With r2SCAN+SOC, we obtain for Sn2VMo2S10 (space group P-3m1) a calculated bandgap of 0.00 eV.